Compound & Symmetry & Theory & N(E) within ~0.2 eV of E_F [states/eV per atom] & ⟨v_F⟩ [10⁵ m/s] \\
\hline
Pt & Fm-3m & PW91 & 1.762 & 4.368 \\